Relaxed structures from a DFT study of interstitial F at the coincidence interface of RuAl(110) with O-terminated α-quartz SiO2(0001)

They can include metastable forms and reference structures, such as a clean host or a free molecule. Learned potentials proposed many of the starting structures, and made any amorphous part.

A periodic cell (Al66FO72Ru66Si30), relaxed in r2SCAN with the first 38 atoms held:
235
Lattice="0 8.4365 0 -14.9137 0 0 -0.4803 -0.4658 24.4985" pbc="T T T"
Si -7.204 1.386 21.048
Si -12.244 1.448 21.085
Si -4.684 5.603 21.059
Si -9.737 5.685 21.062
Si -2.287 1.564 21.209
Si -14.626 5.866 21.15
O -5.94 1.934 21.897
O -3.353 5.96 21.913
O -13.342 0.714 22.037
O -10.944 1.733 22.004
O -10.786 4.905 22.041
O -5.75 5.009 22.131
O -13.321 6.007 22.081
O -8.534 6.11 22.073
O -8.107 0.61 22.187
O -1.005 1.626 22.215
O -3.445 1.168 22.319
O -0.766 5.387 22.341
Al -2.356 5.418 23.339
Al -5.171 1.172 23.378
Al -14.395 1.254 23.397
Ru -10.044 3.383 23.498
Ru -6.549 3.363 23.513
Al -11.093 0.989 23.643
Al -8.234 5.227 23.639
Al -11.251 5.661 23.627
Ru -9.485 7.542 23.556
Ru -12.856 7.611 23.581
Ru -3.693 7.573 23.608
Al -8.305 1.555 23.715
Ru -0.801 3.388 23.709
Al -14.129 5.356 23.68
Ru -6.838 7.683 23.672
Al -2.236 1.227 23.808
Ru -3.743 3.349 23.796
Al -5.337 5.646 23.759
Ru -0.823 7.485 23.801
Ru -12.723 3.238 23.884
Ru -6.238 1.724 1.1
Ru -12.245 1.823 1.053
Ru -3.236 5.92 1.111
Ru -9.242 5.966 1.137
Ru -0.341 6.019 1.145
Ru -9.262 1.734 1.18
Ru -0.242 1.71 1.196
Ru -3.334 1.769 1.185
Al -7.766 3.848 1.16
Al -4.837 3.877 1.24
Ru -12.216 5.937 1.178
Ru -6.3 5.973 1.178
Al -10.739 8.057 1.158
Al -4.754 8.062 1.198
Al -1.736 3.829 1.29
Al -13.816 3.905 1.32
Al -10.636 3.885 1.309
Al -13.647 8.071 1.261
Al -7.778 8.076 1.257
Al -1.858 8.115 1.278
Al -13.688 1.744 3.321
Al -7.727 1.734 3.281
Al -1.784 1.741 3.299
Al -10.755 1.756 3.306
Al -4.803 1.756 3.305
Ru -9.217 3.84 3.333
Ru -3.278 3.85 3.306
Ru -12.232 3.86 3.333
Ru -6.28 3.87 3.278
Al -13.727 5.972 3.316
Al -10.718 5.956 3.312
Al -7.785 5.98 3.305
Al -4.741 5.96 3.266
Al -1.791 5.973 3.314
Ru -12.201 8.068 3.313
Ru -9.261 8.083 3.308
Ru -6.253 8.066 3.316
Ru -3.299 8.081 3.311
Ru -0.286 8.076 3.306
Ru -0.299 3.856 3.371
Ru -9.233 1.769 5.442
Ru -6.257 1.754 5.42
Ru -3.278 1.759 5.402
Ru -0.282 1.757 5.427
Al -10.778 3.857 5.394
Al -7.696 3.868 5.391
Al -4.766 3.869 5.367
Al -1.806 3.865 5.438
Ru -6.242 5.982 5.386
Ru -3.266 5.982 5.407
Ru -0.302 5.974 5.442
Al -13.744 8.075 5.409
Al -10.697 8.082 5.425
Al -7.776 8.083 5.413
Al -4.752 8.091 5.427
Al -1.771 8.092 5.391
Ru -12.228 1.722 5.462
Al -13.68 3.868 5.455
Ru -9.247 5.95 5.452
Ru -12.223 5.993 5.462
Al -10.734 1.741 7.52
Al -7.72 1.729 7.525
Al -13.73 1.788 7.547
Al -4.727 1.764 7.542
Al -1.789 1.783 7.486
Ru -9.219 3.852 7.489
Ru -6.25 3.862 7.53
Ru -3.333 3.887 7.507
Ru -0.29 3.873 7.524
Al -13.749 5.948 7.535
Al -10.744 5.975 7.545
Al -7.711 6.014 7.453
Al -4.74 6.013 7.472
Ru -6.26 8.109 7.502
Ru -3.198 8.098 7.502
Al -1.786 5.985 7.577
Ru -12.259 8.077 7.578
Ru -0.262 8.09 7.591
Ru -12.137 3.865 7.672
Ru -9.3 8.075 7.662
Al -4.7 8.22 9.437
Ru -7.834 3.965 9.536
Al -1.838 3.972 9.465
Ru -9.221 1.672 9.642
Ru -12.179 1.8 9.644
Al -13.894 3.831 9.636
Ru -6.225 5.99 9.583
Ru -9.16 6.059 9.605
Ru -0.35 1.739 9.706
Ru -6.218 1.83 9.719
Al -4.738 3.864 9.674
Ru -12.307 5.835 9.699
Ru -13.586 8.045 9.703
Al -1.77 8.038 9.691
Al -7.534 8.148 9.688
Ru -3.136 1.8 9.774
Ru -10.392 3.876 9.75
Ru -3.379 6.045 9.768
Ru -0.287 5.975 9.821
Ru -11.013 8.058 9.78
Al -7.711 2.505 11.541
Ru -12.202 3.615 11.469
Ru -9.257 7.727 11.474
Al -4.923 6.692 11.597
Al -4.709 1.552 11.715
Al -1.504 2.588 11.746
Al -10.834 5.835 11.674
Al -7.554 5.78 11.736
Al -1.996 5.66 11.754
Al -14.148 1.022 11.862
Al -10.427 1.704 11.854
Al -13.643 6.253 11.964
O -4.788 -0.092 12.624
F -12.624 1.632 12.555
O -2.32 3.979 12.656
O -7.507 4.202 12.659
O -9.017 2.369 12.91
O -13.534 4.567 12.862
O -6.357 6.558 12.95
O -14.55 7.951 12.853
O -10.419 0.312 13.02
O -15.024 2.374 13.02
O -12.006 6.627 12.96
O -4.552 2.595 13.112
O -1.88 6.601 13.207
Si -8.433 3.57 13.844
Si -3.501 3.587 13.77
Si -5.8 7.83 13.819
Si -14.146 3.474 13.911
Si -0.902 7.645 13.887
Si -11.269 7.727 13.932
O -6.876 0.482 14.329
O -4.234 4.914 14.335
O -1.76 0.513 14.351
O -9.562 4.532 14.46
O -12.356 0.118 14.79
O -13.029 2.717 14.843
O -15.053 4.379 14.894
O -2.735 2.882 15.006
O -7.504 2.965 15.012
O -10.252 6.99 14.969
O -4.996 7.285 15.105
O -15.121 7.036 15.216
Si -7.116 1.505 15.589
Si -2.132 1.509 15.576
Si -9.673 5.652 15.646
Si -4.499 5.835 15.639
Si -12.381 1.472 15.672
Si -14.703 5.629 15.863
O -10.862 1.781 16.166
O -13.13 5.684 16.213
O -8.188 5.862 16.249
O -5.752 1.648 16.424
O -0.787 1.858 16.387
O -3.116 6.025 16.442
O -8.343 0.992 16.502
O -3.211 0.872 16.599
O -5.648 5.213 16.602
O -10.656 5.131 16.816
O -13.264 1.15 16.984
O -0.624 5.411 17.217
Si -9.746 1.308 17.257
Si -7.077 5.407 17.348
Si -4.582 1.128 17.411
Si -12.124 5.4 17.445
Si -14.743 1.36 17.578
Si -2.168 5.527 17.647
O -10.161 -0.062 18.014
O -5.006 -0.27 18.079
O -7.495 4.027 18.08
O -2.635 4.064 18.116
O -0.405 -0.02 18.18
O -12.63 4.092 18.244
O -9.585 2.498 18.337
O -7.002 6.56 18.476
O -12.094 6.661 18.456
O -4.388 2.21 18.601
O -14.687 2.48 18.741
O -2.224 6.592 18.863
Si -8.584 3.47 19.156
Si -6.033 7.624 19.201
Si -11.118 7.745 19.162
Si -3.568 3.427 19.256
Si -13.651 3.548 19.373
Si -1.254 7.77 19.386
O -6.895 0.397 19.811
O -11.982 0.508 19.799
O -4.546 4.556 19.834
O -9.356 4.716 19.819
O -14.516 4.756 20
O -2.191 0.442 20.075
O -7.918 2.659 20.367
O -10.298 7.032 20.353
O -5.213 6.978 20.412
O -2.628 2.953 20.491
O -15.134 7.237 20.5
O -12.82 2.862 20.561

A periodic cell (Al66FO72Ru66Si30), relaxed in r2SCAN with the first 38 atoms held:
235
Lattice="0 8.4365 0 -14.9137 0 0 -0.4803 -0.4658 24.4985" pbc="T T T"
Si -7.204 1.386 21.048
Si -12.244 1.448 21.085
Si -4.684 5.603 21.059
Si -9.737 5.685 21.062
Si -2.287 1.564 21.209
Si -14.626 5.866 21.15
O -5.94 1.934 21.897
O -3.353 5.96 21.913
O -13.342 0.714 22.037
O -10.944 1.733 22.004
O -10.786 4.905 22.041
O -5.75 5.009 22.131
O -13.321 6.007 22.081
O -8.534 6.11 22.073
O -8.107 0.61 22.187
O -1.005 1.626 22.215
O -3.445 1.168 22.319
O -0.766 5.387 22.341
Al -2.356 5.418 23.339
Al -5.171 1.172 23.378
Al -14.395 1.254 23.397
Ru -10.044 3.383 23.498
Ru -6.549 3.363 23.513
Al -11.093 0.989 23.643
Al -8.234 5.227 23.639
Al -11.251 5.661 23.627
Ru -9.485 7.542 23.556
Ru -12.856 7.611 23.581
Ru -3.693 7.573 23.608
Al -8.305 1.555 23.715
Ru -0.801 3.388 23.709
Al -14.129 5.356 23.68
Ru -6.838 7.683 23.672
Al -2.236 1.227 23.808
Ru -3.743 3.349 23.796
Al -5.337 5.646 23.759
Ru -0.823 7.485 23.801
Ru -12.723 3.238 23.884
Ru -6.246 1.721 1.101
Ru -12.249 1.821 1.052
Ru -3.243 5.915 1.109
Ru -9.248 5.963 1.138
Ru -0.345 6.016 1.142
Ru -9.267 1.732 1.181
Ru -0.245 1.706 1.195
Ru -3.34 1.766 1.183
Al -7.773 3.846 1.161
Al -4.845 3.873 1.24
Ru -12.22 5.933 1.178
Ru -6.305 5.971 1.177
Al -10.743 8.054 1.158
Al -4.761 8.06 1.196
Al -1.741 3.825 1.287
Al -13.819 3.901 1.319
Al -10.641 3.881 1.31
Al -13.649 8.066 1.258
Al -7.785 8.073 1.255
Al -1.866 8.111 1.272
Al -13.692 1.738 3.322
Al -7.744 1.73 3.285
Al -1.79 1.737 3.29
Al -10.761 1.751 3.311
Al -4.822 1.751 3.299
Ru -9.229 3.835 3.336
Ru -3.29 3.844 3.301
Ru -12.238 3.852 3.335
Ru -6.294 3.866 3.28
Al -13.727 5.966 3.313
Al -10.73 5.951 3.315
Al -7.797 5.975 3.305
Al -4.757 5.955 3.265
Al -1.804 5.967 3.307
Ru -12.208 8.065 3.309
Ru -9.271 8.077 3.307
Ru -6.267 8.061 3.312
Ru -3.311 8.077 3.305
Ru -0.297 8.067 3.295
Ru -0.308 3.853 3.367
Ru -6.28 1.75 5.42
Ru -3.297 1.751 5.382
Ru -0.292 1.751 5.415
Al -10.792 3.848 5.408
Al -7.721 3.86 5.398
Al -4.782 3.862 5.365
Al -1.827 3.858 5.426
Ru -6.262 5.973 5.388
Ru -3.284 5.976 5.402
Ru -0.316 5.963 5.427
Al -13.757 8.065 5.386
Al -10.705 8.071 5.419
Al -7.796 8.078 5.41
Al -4.777 8.084 5.416
Al -1.786 8.083 5.378
Ru -12.238 1.71 5.47
Ru -9.255 1.764 5.46
Al -13.686 3.856 5.456
Ru -9.261 5.941 5.455
Ru -12.235 5.978 5.464
Al -7.743 1.725 7.544
Al -4.758 1.758 7.515
Al -1.81 1.77 7.452
Ru -9.244 3.842 7.519
Ru -6.274 3.859 7.53
Ru -3.349 3.883 7.498
Ru -0.317 3.863 7.505
Al -13.77 5.929 7.519
Al -10.759 5.954 7.546
Al -7.737 6.009 7.457
Al -4.758 6.002 7.47
Ru -12.277 8.058 7.547
Ru -6.287 8.1 7.497
Ru -3.228 8.084 7.475
Al -10.77 1.731 7.564
Al -13.739 1.781 7.554
Al -1.806 5.976 7.561
Ru -0.271 8.082 7.554
Ru -12.164 3.835 7.704
Ru -9.328 8.076 7.671
Al -4.729 8.199 9.422
Ru -7.837 3.963 9.549
Al -1.851 3.957 9.48
Ru -3.201 1.793 9.609
Al -13.951 3.84 9.625
Ru -6.247 5.989 9.584
Ru -9.178 6.062 9.608
Al -1.779 8.03 9.63
Ru -9.254 1.678 9.671
Ru -0.412 1.736 9.669
Ru -6.224 1.824 9.738
Al -4.767 3.874 9.664
Ru -12.338 5.856 9.682
Ru -13.629 8.048 9.664
Ru -11.038 8.08 9.747
Al -7.549 8.151 9.689
Ru -12.284 1.793 9.846
Ru -10.4 3.891 9.796
Ru -3.392 6.044 9.772
Ru -0.306 5.975 9.785
Ru -12.223 3.586 11.455
Ru -9.28 7.787 11.466
Al -7.732 2.497 11.555
Al -10.838 5.888 11.64
Al -4.95 6.688 11.598
Al -1.984 5.655 11.744
Al -7.593 5.807 11.743
Al -14.082 1.062 11.761
Al -4.682 1.546 11.77
Al -1.451 2.519 11.819
Al -10.487 1.76 11.937
Al -13.621 6.26 11.939
F -2.7 1.359 12.28
O -4.835 -0.091 12.636
O -2.299 3.966 12.622
O -7.551 4.216 12.648
O -13.561 4.601 12.842
O -14.46 7.967 12.787
O -9.005 2.346 12.947
O -10.47 0.322 13.035
O -14.899 2.311 13.005
O -4.7 2.768 13.027
O -6.376 6.541 12.965
O -11.978 6.593 12.969
O -1.797 6.622 13.172
Si -3.52 3.585 13.717
Si -5.827 7.814 13.835
Si -14.044 3.443 13.868
Si -8.431 3.57 13.857
Si -0.778 7.617 13.866
Si -11.263 7.695 13.946
O -6.891 0.474 14.347
O -4.153 4.937 14.345
O -1.566 0.439 14.5
O -9.563 4.521 14.484
O -12.863 2.671 14.693
O -12.365 0.08 14.792
O -2.772 2.773 14.898
O -14.962 4.23 14.938
O -7.487 2.974 15.019
O -10.234 6.984 14.987
O -14.934 6.903 15.099
O -5.005 7.277 15.113
Si -12.341 1.455 15.639
Si -7.102 1.513 15.599
Si -2.11 1.487 15.592
Si -4.467 5.841 15.645
Si -9.637 5.65 15.662
Si -14.623 5.529 15.843
O -10.833 1.737 16.167
O -13.057 5.571 16.227
O -8.137 5.863 16.224
O -5.729 1.655 16.416
O -8.311 1 16.532
O -0.853 1.965 16.478
O -3.089 6.057 16.451
O -3.207 0.846 16.593
O -5.607 5.197 16.609
O -13.292 1.227 16.917
O -10.581 5.142 16.872
O -0.595 5.413 17.177
Si -9.721 1.302 17.274
Si -7.044 5.402 17.341
Si -4.566 1.13 17.407
Si -12.063 5.379 17.479
Si -14.744 1.41 17.582
Si -2.129 5.54 17.636
O -10.13 -0.064 18.039
O -5 -0.258 18.09
O -7.485 4.028 18.075
O -2.61 4.086 18.118
O -0.368 0.007 18.176
O -9.583 2.507 18.339
O -12.548 4.087 18.313
O -12.086 6.678 18.442
O -6.982 6.556 18.469
O -4.361 2.224 18.585
O -14.639 2.491 18.772
O -2.171 6.602 18.852
Si -3.549 3.44 19.249
Si -8.576 3.478 19.154
Si -6.028 7.626 19.203
Si -11.114 7.753 19.168
Si -13.615 3.561 19.405
Si -1.219 7.789 19.379
O -6.899 0.393 19.812
O -11.982 0.526 19.785
O -4.536 4.561 19.831
O -9.347 4.725 19.817
O -14.504 4.77 19.99
O -2.172 0.449 20.068
O -7.913 2.662 20.365
O -10.314 7.033 20.367
O -5.212 6.98 20.417
O -2.622 2.956 20.491
O -15.114 7.248 20.504
O -12.819 2.879 20.615

A periodic cell (Al66FO72Ru66Si30), relaxed in r2SCAN with the first 38 atoms held:
235
Lattice="0 8.4365 0 -14.9137 0 0 -0.4803 -0.4658 24.4985" pbc="T T T"
Si -7.204 1.386 21.048
Si -12.244 1.448 21.085
Si -4.684 5.603 21.059
Si -9.737 5.685 21.062
Si -2.287 1.564 21.209
Si -14.626 5.866 21.15
O -5.94 1.934 21.897
O -3.353 5.96 21.913
O -13.342 0.714 22.037
O -10.944 1.733 22.004
O -10.786 4.905 22.041
O -5.75 5.009 22.131
O -13.321 6.007 22.081
O -8.534 6.11 22.073
O -8.107 0.61 22.187
O -1.005 1.626 22.215
O -3.445 1.168 22.319
O -0.766 5.387 22.341
Al -2.356 5.418 23.339
Al -5.171 1.172 23.378
Al -14.395 1.254 23.397
Ru -10.044 3.383 23.498
Ru -6.549 3.363 23.513
Al -11.093 0.989 23.643
Al -8.234 5.227 23.639
Al -11.251 5.661 23.627
Ru -9.485 7.542 23.556
Ru -12.856 7.611 23.581
Ru -3.693 7.573 23.608
Al -8.305 1.555 23.715
Ru -0.801 3.388 23.709
Al -14.129 5.356 23.68
Ru -6.838 7.683 23.672
Al -2.236 1.227 23.808
Ru -3.743 3.349 23.796
Al -5.337 5.646 23.759
Ru -0.823 7.485 23.801
Ru -12.723 3.238 23.884
Ru -6.245 1.726 1.102
Ru -12.249 1.824 1.054
Ru -3.243 5.918 1.109
Ru -9.248 5.968 1.138
Ru -0.346 6.018 1.143
Ru -9.268 1.736 1.181
Ru -0.246 1.71 1.196
Ru -3.341 1.77 1.181
Al -7.775 3.849 1.16
Al -4.847 3.877 1.241
Ru -12.221 5.936 1.179
Ru -6.306 5.974 1.177
Al -10.746 8.057 1.159
Al -4.762 8.063 1.194
Al -1.741 3.829 1.289
Al -13.819 3.904 1.322
Al -10.642 3.886 1.312
Al -13.651 8.07 1.259
Al -7.783 8.078 1.254
Al -1.867 8.115 1.272
Al -13.695 1.745 3.323
Al -7.743 1.736 3.284
Al -1.796 1.744 3.294
Al -10.764 1.759 3.312
Al -4.819 1.76 3.3
Ru -9.229 3.847 3.341
Ru -12.238 3.861 3.339
Ru -6.299 3.873 3.281
Ru -3.294 3.851 3.3
Al -13.733 5.974 3.314
Al -10.732 5.96 3.316
Al -7.797 5.985 3.304
Al -4.755 5.962 3.264
Al -1.806 5.972 3.308
Ru -12.212 8.071 3.311
Ru -9.271 8.086 3.305
Ru -6.266 8.069 3.312
Ru -3.312 8.083 3.304
Ru -0.3 8.076 3.296
Ru -0.308 3.857 3.37
Ru -6.276 1.761 5.417
Ru -3.301 1.76 5.391
Ru -0.299 1.759 5.42
Al -10.789 3.86 5.417
Al -7.722 3.872 5.409
Al -4.787 3.873 5.365
Al -1.832 3.865 5.426
Ru -6.262 5.986 5.384
Ru -3.287 5.984 5.403
Ru -0.321 5.97 5.429
Al -13.769 8.074 5.391
Al -10.706 8.084 5.414
Al -7.796 8.092 5.409
Al -4.771 8.093 5.415
Al -1.789 8.093 5.378
Ru -12.241 1.721 5.469
Ru -9.253 1.781 5.456
Al -13.689 3.865 5.458
Ru -12.239 5.99 5.466
Ru -9.262 5.953 5.458
Al -7.738 1.749 7.531
Al -4.75 1.772 7.539
Al -1.821 1.783 7.462
Ru -9.242 3.867 7.542
Ru -6.271 3.866 7.533
Ru -3.356 3.889 7.499
Ru -0.321 3.869 7.507
Al -13.777 5.942 7.518
Al -10.757 5.972 7.544
Al -7.725 6.024 7.454
Al -4.763 6.015 7.473
Ru -12.293 8.08 7.531
Ru -6.275 8.119 7.487
Ru -3.222 8.099 7.488
Al -13.748 1.79 7.555
Al -10.768 1.763 7.559
Al -1.808 5.986 7.56
Ru -9.338 8.11 7.65
Ru -0.289 8.093 7.574
Ru -12.174 3.847 7.694
Al -4.715 8.217 9.425
Al -1.863 3.98 9.453
Al -13.95 3.86 9.613
Ru -7.863 3.977 9.587
Ru -6.236 5.995 9.595
Ru -9.168 6.112 9.573
Ru -9.236 1.69 9.653
Ru -0.402 1.742 9.671
Ru -6.237 1.828 9.728
Al -4.768 3.867 9.669
Ru -12.327 5.884 9.665
Al -1.806 8.035 9.675
Ru -13.642 8.058 9.669
Ru -11.073 8.1 9.725
Al -7.516 8.135 9.656
Ru -12.304 1.823 9.834
Ru -3.155 1.803 9.76
Ru -10.404 3.892 9.816
Ru -3.385 6.039 9.759
Ru -0.306 5.984 9.787
Ru -9.326 8.086 11.343
Ru -12.221 3.62 11.461
Al -7.671 2.534 11.584
Al -10.784 5.897 11.58
Al -4.923 6.697 11.58
Al -4.712 1.539 11.708
Al -1.464 2.594 11.727
Al -1.981 5.661 11.73
Al -14.06 1.102 11.767
Al -7.488 5.648 11.755
Al -13.58 6.279 11.916
Al -10.538 1.859 11.991
O -4.787 -0.107 12.626
F -9.116 6.115 12.607
O -2.268 3.968 12.661
O -7.392 4.13 12.758
O -14.44 7.996 12.796
O -9.002 2.394 12.924
O -13.517 4.656 12.873
O -11.865 6.627 12.916
O -6.382 6.56 12.931
O -14.894 2.374 12.965
O -10.437 0.382 13.067
O -4.51 2.579 13.101
O -1.783 6.627 13.154
Si -3.461 3.568 13.761
Si -0.792 7.658 13.834
Si -5.802 7.808 13.814
Si -14.04 3.484 13.869
Si -8.392 3.539 13.912
Si -11.228 7.726 13.952
O -6.873 0.454 14.343
O -1.649 0.516 14.336
O -4.197 4.895 14.326
O -9.533 4.465 14.559
O -12.897 2.68 14.728
O -12.359 0.089 14.779
O -14.962 4.299 14.919
O -2.698 2.856 14.995
O -10.224 6.982 14.994
O -7.486 2.916 15.081
O -15.011 6.993 15.136
O -4.992 7.252 15.092
Si -12.323 1.46 15.642
Si -7.081 1.454 15.625
Si -2.078 1.49 15.563
Si -4.474 5.813 15.631
Si -9.635 5.646 15.679
Si -14.64 5.597 15.833
O -10.798 1.727 16.136
O -13.071 5.653 16.208
O -8.141 5.876 16.251
O -5.697 1.603 16.419
O -0.755 1.862 16.393
O -3.088 6.02 16.424
O -3.159 0.834 16.576
O -8.287 0.933 16.558
O -5.612 5.187 16.605
O -10.604 5.16 16.877
O -13.221 1.204 16.956
O -0.59 5.435 17.177
Si -9.707 1.283 17.267
Si -4.518 1.112 17.406
Si -7.039 5.406 17.353
Si -12.089 5.405 17.466
Si -14.697 1.378 17.574
Si -2.128 5.545 17.628
O -10.148 -0.07 18.034
O -4.946 -0.268 18.108
O -7.475 4.036 18.093
O -2.582 4.092 18.132
O -15.25 -0.008 18.186
O -9.566 2.501 18.319
O -12.59 4.099 18.27
O -6.956 6.568 18.47
O -12.106 6.678 18.461
O -4.325 2.225 18.567
O -14.655 2.494 18.736
O -2.185 6.624 18.829
Si -8.577 3.475 19.154
Si -6.003 7.635 19.206
Si -11.121 7.749 19.172
Si -3.536 3.445 19.25
Si -13.63 3.56 19.383
Si -1.219 7.791 19.376
O -6.877 0.407 19.805
O -11.984 0.52 19.792
O -4.532 4.565 19.825
O -9.354 4.719 19.816
O -14.51 4.765 19.992
O -2.166 0.461 20.056
O -7.924 2.656 20.368
O -10.308 7.033 20.364
O -5.208 6.986 20.431
O -2.623 2.961 20.502
O -15.128 7.243 20.508
O -12.819 2.87 20.58

A periodic cell (Al66FO72Ru66Si30), relaxed in r2SCAN with the first 38 atoms held:
235
Lattice="0 8.4365 0 -14.9137 0 0 -0.4803 -0.4658 24.4985" pbc="T T T"
Si -7.204 1.386 21.048
Si -12.244 1.448 21.085
Si -4.684 5.603 21.059
Si -9.737 5.685 21.062
Si -2.287 1.564 21.209
Si -14.626 5.866 21.15
O -5.94 1.934 21.897
O -3.353 5.96 21.913
O -13.342 0.714 22.037
O -10.944 1.733 22.004
O -10.786 4.905 22.041
O -5.75 5.009 22.131
O -13.321 6.007 22.081
O -8.534 6.11 22.073
O -8.107 0.61 22.187
O -1.005 1.626 22.215
O -3.445 1.168 22.319
O -0.766 5.387 22.341
Al -2.356 5.418 23.339
Al -5.171 1.172 23.378
Al -14.395 1.254 23.397
Ru -10.044 3.383 23.498
Ru -6.549 3.363 23.513
Al -11.093 0.989 23.643
Al -8.234 5.227 23.639
Al -11.251 5.661 23.627
Ru -9.485 7.542 23.556
Ru -12.856 7.611 23.581
Ru -3.693 7.573 23.608
Al -8.305 1.555 23.715
Ru -0.801 3.388 23.709
Al -14.129 5.356 23.68
Ru -6.838 7.683 23.672
Al -2.236 1.227 23.808
Ru -3.743 3.349 23.796
Al -5.337 5.646 23.759
Ru -0.823 7.485 23.801
Ru -12.723 3.238 23.884
Ru -6.245 1.724 1.1
Ru -12.252 1.821 1.052
Ru -3.243 5.915 1.108
Ru -9.249 5.964 1.136
Ru -0.346 6.016 1.144
Ru -9.269 1.733 1.178
Ru -0.246 1.707 1.196
Ru -3.338 1.768 1.18
Al -7.776 3.846 1.158
Al -4.845 3.874 1.24
Ru -12.222 5.933 1.178
Ru -6.307 5.971 1.176
Al -10.747 8.055 1.157
Al -4.76 8.061 1.196
Al -1.74 3.826 1.289
Al -13.821 3.902 1.321
Al -10.644 3.882 1.31
Al -13.654 8.067 1.258
Al -7.785 8.074 1.254
Al -1.865 8.111 1.273
Al -13.701 1.738 3.328
Al -7.749 1.729 3.276
Al -1.793 1.738 3.295
Al -10.77 1.751 3.302
Al -4.811 1.751 3.295
Ru -9.232 3.837 3.335
Ru -3.29 3.847 3.298
Ru -12.244 3.853 3.337
Ru -6.299 3.865 3.277
Al -13.736 5.967 3.313
Al -10.736 5.952 3.313
Al -7.798 5.977 3.3
Al -4.755 5.957 3.264
Al -1.804 5.967 3.308
Ru -12.217 8.065 3.31
Ru -9.275 8.076 3.301
Ru -6.268 8.063 3.312
Ru -3.309 8.076 3.305
Ru -0.3 8.071 3.3
Ru -0.308 3.85 3.372
Ru -9.269 1.764 5.439
Ru -6.276 1.752 5.403
Ru -3.292 1.754 5.391
Ru -0.306 1.751 5.432
Al -10.795 3.851 5.413
Al -7.729 3.859 5.398
Al -4.781 3.865 5.352
Al -1.829 3.859 5.429
Ru -9.264 5.941 5.446
Ru -6.265 5.971 5.383
Ru -3.285 5.977 5.402
Ru -0.321 5.964 5.431
Al -13.769 8.067 5.401
Al -10.718 8.068 5.408
Al -7.803 8.081 5.4
Al -4.766 8.083 5.411
Al -1.789 8.085 5.385
Ru -12.245 1.711 5.467
Al -13.69 3.855 5.464
Ru -12.245 5.978 5.46
Al -7.742 6.009 7.447
Al -7.765 1.719 7.485
Al -4.746 1.751 7.501
Al -1.83 1.778 7.501
Ru -9.25 3.841 7.53
Ru -6.264 3.86 7.509
Ru -3.36 3.89 7.497
Ru -0.322 3.863 7.511
Al -13.775 5.932 7.523
Al -10.768 5.948 7.528
Al -4.764 6.011 7.475
Ru -6.28 8.094 7.468
Ru -3.223 8.093 7.495
Al -10.776 1.731 7.554
Al -13.747 1.778 7.553
Al -1.808 5.981 7.564
Ru -12.286 8.059 7.552
Ru -9.347 8.07 7.639
Ru -0.287 8.084 7.588
Ru -12.166 3.832 7.713
Al -4.734 8.206 9.433
Ru -6.249 1.843 9.537
Ru -7.773 3.987 9.542
Al -1.87 3.953 9.456
Al -13.962 3.863 9.631
Ru -9.212 6.049 9.584
Ru -6.256 6.009 9.597
Al -7.589 8.139 9.598
Ru -9.232 1.668 9.654
Ru -0.38 1.736 9.67
Al -4.763 3.893 9.677
Ru -12.319 5.855 9.676
Ru -13.62 8.039 9.684
Ru -11.03 8.09 9.74
Al -1.824 8.069 9.693
Ru -12.301 1.8 9.825
Ru -3.247 1.806 9.809
Ru -10.369 3.874 9.831
Ru -3.385 6.041 9.766
Ru -0.319 5.993 9.785
Ru -12.242 3.58 11.441
Ru -9.261 7.781 11.451
Al -7.915 2.626 11.573
Al -10.836 5.897 11.64
Al -4.922 6.663 11.608
Al -1.505 2.552 11.715
Al -1.966 5.665 11.737
Al -14.081 1.095 11.783
Al -4.657 1.514 11.841
Al -7.621 5.807 11.766
Al -10.544 1.729 11.913
Al -13.621 6.259 11.926
F -6.523 1.736 12.199
O -4.785 -0.146 12.657
O -2.21 3.986 12.666
O -7.626 4.232 12.699
O -13.554 4.602 12.828
O -14.474 7.996 12.8
O -10.46 0.294 13.01
O -14.922 2.339 12.985
O -9.156 2.414 12.962
O -6.352 6.511 12.96
O -11.981 6.591 12.972
O -4.346 2.53 13.211
O -1.811 6.64 13.163
Si -3.355 3.597 13.817
Si -0.82 7.669 13.847
Si -14.065 3.462 13.864
Si -8.503 3.561 13.906
Si -11.265 7.697 13.944
Si -5.807 7.773 13.852
O -1.678 0.528 14.349
O -4.149 4.904 14.342
O -6.902 0.367 14.423
O -9.6 4.527 14.559
O -12.908 2.685 14.731
O -12.363 0.11 14.768
O -14.954 4.314 14.913
O -7.53 2.907 15.007
O -10.241 7.006 15.002
O -2.578 2.94 15.068
O -15.034 7.001 15.147
O -4.966 7.245 15.12
Si -12.319 1.469 15.642
Si -7.102 1.468 15.614
Si -2.058 1.511 15.586
Si -9.652 5.682 15.704
Si -4.459 5.805 15.652
Si -14.641 5.606 15.834
O -10.792 1.748 16.127
O -13.071 5.674 16.211
O -8.146 5.884 16.252
O -5.713 1.658 16.402
O -0.716 1.821 16.408
O -3.086 6.016 16.463
O -3.175 0.881 16.574
O -8.29 0.978 16.588
O -5.617 5.17 16.599
O -10.606 5.194 16.911
O -13.187 1.201 16.975
O -0.58 5.425 17.183
Si -9.722 1.298 17.275
Si -7.042 5.4 17.349
Si -4.545 1.143 17.392
Si -12.103 5.419 17.478
Si -14.665 1.355 17.594
Si -2.113 5.533 17.649
O -10.166 -0.068 18.022
O -4.975 -0.243 18.084
O -7.498 4.027 18.075
O -15.22 -0.03 18.204
O -2.566 4.079 18.151
O -9.6 2.503 18.345
O -12.602 4.103 18.267
O -6.948 6.553 18.473
O -12.13 6.683 18.483
O -4.347 2.236 18.571
O -14.644 2.476 18.754
O -2.167 6.612 18.851
Si -8.586 3.472 19.154
Si -6.003 7.637 19.199
Si -11.126 7.751 19.172
Si -3.541 3.444 19.256
Si -13.63 3.559 19.389
Si -1.209 7.789 19.388
O -6.884 0.396 19.812
O -11.984 0.525 19.792
O -4.535 4.568 19.824
O -9.351 4.721 19.82
O -2.159 0.468 20.05
O -14.515 4.765 19.992
O -7.917 2.656 20.361
O -10.306 7.033 20.36
O -5.192 6.989 20.416
O -2.635 2.962 20.513
O -15.127 7.252 20.531
O -12.812 2.876 20.587
